Calculated properties

crystal, symmetry, case, theory, result
KNaPt4Se3S3, "Cm, no. 8", "+1.6% equibiaxial strain in (001), other strain components zero", PBE, energy relative to the unstrained structure 3.520 meV atom⁻¹; average in-plane stress (σ_xx + σ_yy)/2 (tensile > 0) 1.623 GPa
TiCo, "Pm-3m, no. 221", -, PBE, electronic density of states near the Fermi level (within about 0.2 eV) 0.939 states/eV per atom; mean Fermi velocity ⟨v_F⟩ 3.366 10⁵ m/s; degree of spin polarisation around E_F 36.37 %; largest single-site spin moment (m_max) 0.889 Bohr magnetons